Simulation summary

r2SCAN predicts that CaPbTi2O6 (#99) (remark: doubtful) has a mean distance to the closest neighbouring atom of 1.985 Å, a lattice parameter c of 8.327 Å and an average distance from the Ca site to its 12 nearest neighbors of 2.802 Å.

r2SCAN predicts that SrMgCu2Si2 (#164) (using the SrMgPt2Si2 cell parameters) has a mean distance to the closest neighbouring atom of 2.647 Å and an average distance from the Cu site to its 7 nearest neighbors of 2.612 Å.

r2SCAN+rVV10 gives MoSSe (#11) (using the SnSSe cell parameters) a mean distance to the closest neighbouring atom of 2.478 Å and an average distance from the Mo site to its 6 nearest neighbors of 2.569 Å.

r2SCAN predicts that rhombohedral GeTe ((10-10)-plane biaxial strain: -2.4%, cell clamped out of plane) has a mean distance to the closest neighbouring atom of 2.789 Å, a shortest Ge–X distance (X in the first shell) of 2.789 Å and a maximum first-shell Ge–neighbour separation r_max of 3.226 Å.

r2SCAN gives WC-type MoC ((0001)-plane biaxial strain: +2%, cell clamped out of plane) a mean distance to the closest neighbouring atom of 2.219 Å, a shortest C–X distance (X in the first shell) of 2.219 Å and a maximum first-shell C–neighbour separation r_max of 2.219 Å.

r2SCAN predicts that Sc2SiTe (#160) (using the Sc2GeTe cell parameters) has a mean distance to the closest neighbouring atom of 2.793 Å and an average distance from the Si site to its 6 nearest neighbors of 2.727 Å.

PBEsol gives Mn2FeAl3 (#123) (shear strain of +4.5% between the [001] and [110] directions) a mean distance to the closest neighbouring atom of 2.435 Å, a shortest Al–X distance (X in the first shell) of 2.388 Å and a maximum first-shell Al–neighbour separation r_max of 3.169 Å.

r2SCAN predicts that SrVF6 (#166) (using the BaVF6 cell parameters) has a mean distance to the closest neighbouring atom of 1.970 Å and an average distance from the Sr site to its 12 nearest neighbors of 2.827 Å.

HSE06 predicts that FeSi-type RuSi (P213) (+1% uniaxial strain along [110], other dimensions held) has a mean distance to the closest neighbouring atom of 2.366 Å, a shortest Si–X distance (X in the first shell) of 2.361 Å and a maximum first-shell Si–neighbour separation r_max of 2.943 Å.

HSE06 predicts that Y3Sc2Ga2N7 (#139) (using the Y3Sc2In2N7 cell parameters) has a mean distance to the closest neighbouring atom of 2.199 Å and an average distance from the Ga site to its 6 nearest neighbors of 2.316 Å.

r2SCAN gives SrPbTeO6 (P312) (+4.5% shear strain between [0001] and [11-20]) a mean distance to the closest neighbouring atom of 2.028 Å, a shortest Sr–X distance (X in the first shell) of 2.510 Å and a maximum first-shell Sr–neighbour separation r_max of 2.638 Å.

PBEsol gives La2AsO2 (#139) (using the Y2AsO2 cell parameters) a mean distance to the closest neighbouring atom of 2.466 Å and an average distance from the La site to its 4 nearest neighbors of 2.272 Å.

r2SCAN gives AgZn2Ga (#160) (shear strain of +3.38% between the [1-100] and [11-20] directions) a mean distance to the closest neighbouring atom of 2.708 Å, a shortest Ag–X distance (X in the first shell) of 2.722 Å and a maximum first-shell Ag–neighbour separation r_max of 2.962 Å.

r2SCAN gives ScInGaN3 (P3m1) (+1.5% uniaxial strain along [0001], other dimensions held) a mean distance to the closest neighbouring atom of 2.225 Å, a shortest In–X distance (X in the first shell) of 2.307 Å and a maximum first-shell In–neighbour separation r_max of 2.325 Å.

PBEsol gives BaAg2P2 (I4/mmm) (on the lattice of BaCu2P2) a mean distance to the closest neighbouring atom of 2.656 Å and an average distance from the Ag site to its 4 nearest neighbors of 2.544 Å.

r2SCAN predicts that Hf2S (#194) ((0001)-plane biaxial strain: +1.5%, cell clamped out of plane) has a mean distance to the closest neighbouring atom of 2.648 Å, a shortest S–X distance (X in the first shell) of 2.648 Å and a maximum first-shell S–neighbour separation r_max of 2.648 Å.

r2SCAN gives Al4As3Sb (#156) (using the Ga4As3Sb cell parameters) a mean distance to the closest neighbouring atom of 2.481 Å and an average distance from the Al site to its 4 nearest neighbors of 2.509 Å.

r2SCAN predicts that AgSc2AsSe2 (#119) (under uniaxial strain of +3% in the [100] direction, other dimensions fixed) has a mean distance to the closest neighbouring atom of 2.623 Å, a shortest As–X distance (X in the first shell) of 2.657 Å and a maximum first-shell As–neighbour separation r_max of 2.667 Å.

r2SCAN gives scheelite-type BaMoO4 (I41/a) (+2.4% uniaxial strain along [100], other dimensions held) a mean distance to the closest neighbouring atom of 1.937 Å, a shortest Ba–X distance (X in the first shell) of 2.754 Å and a maximum first-shell Ba–neighbour separation r_max of 2.838 Å.

HSE06 predicts that Na2CuAsS4 (#121) (using the Na2CuSbS4 cell parameters) has a mean distance to the closest neighbouring atom of 2.376 Å and an average distance from the As site to its 4 nearest neighbors of 2.197 Å.

r2SCAN+rVV10 gives 1T-HfSe2 (#164) (shear strain of +5.4% between the [1-100] and [11-20] directions) a mean distance to the closest neighbouring atom of 2.643 Å, a shortest Se–X distance (X in the first shell) of 2.643 Å and a maximum first-shell Se–neighbour separation r_max of 2.690 Å.

r2SCAN predicts that Ba2Cu3AgO4 (#12) (under uniaxial strain of +2% in the [010] direction, other dimensions fixed) has a mean distance to the closest neighbouring atom of 1.999 Å, a shortest Ag–X distance (X in the first shell) of 2.094 Å and a maximum first-shell Ag–neighbour separation r_max of 2.094 Å.

r2SCAN gives Hg4SSe3 (#8) (using the Cd4SSe3 cell parameters) a mean distance to the closest neighbouring atom of 2.604 Å and an average distance from the Hg site to its 4 nearest neighbors of 2.630 Å.

r2SCAN gives InAlPAs (P-4m2) (on the lattice of InAlPSb) a mean distance to the closest neighbouring atom of 2.578 Å and an average distance from the As site to its 4 nearest neighbors of 2.637 Å.

PBEsol gives InAuSb2 (#156) (using the InGaSb2 cell parameters) a mean distance to the closest neighbouring atom of 2.699 Å and an average distance from the Au site to its 4 nearest neighbors of 2.672 Å.

r2SCAN gives Cu2CdGeTe4 (I-42m) (on the lattice of Cu2ZnGeTe4) a mean distance to the closest neighbouring atom of 2.567 Å and an average distance from the Cd site to its 4 nearest neighbors of 2.785 Å.

r2SCAN gives LaPtBi (#216) (using the ScPtBi cell parameters) a mean distance to the closest neighbouring atom of 2.812 Å and an average distance from the La site to its 4 nearest neighbors of 2.812 Å.

r2SCAN predicts that NaAlSe2S (#8) (using the NaTlSe2S cell parameters) has a mean distance to the closest neighbouring atom of 2.339 Å and an average distance from the Al site to its 8 nearest neighbors of 3.322 Å.

r2SCAN gives HfThCl8 (#119) ((110)-plane biaxial strain: +1.5%, cell clamped out of plane) a mean distance to the closest neighbouring atom of 2.605 Å, a shortest Hf–X distance (X in the first shell) of 2.511 Å and a maximum first-shell Hf–neighbour separation r_max of 2.794 Å.

r2SCAN gives NbRh (#123) (shear strain of +2.4% between the [100] and [001] directions) a mean distance to the closest neighbouring atom of 2.763 Å, a shortest Rh–X distance (X in the first shell) of 2.763 Å and a maximum first-shell Rh–neighbour separation r_max of 2.850 Å.

r2SCAN predicts that zinc-blende MgSe (#216) ((001)-plane biaxial strain: +3%, cell clamped out of plane) has a mean distance to the closest neighbouring atom of 2.627 Å, a shortest Se–X distance (X in the first shell) of 2.627 Å and a maximum first-shell Se–neighbour separation r_max of 2.627 Å.

PBEsol predicts that Mg3CdO4 (#44) (using the Mg3ZnO4 cell parameters) has a mean distance to the closest neighbouring atom of 1.983 Å and an average distance from the Cd site to its 5 nearest neighbors of 2.154 Å.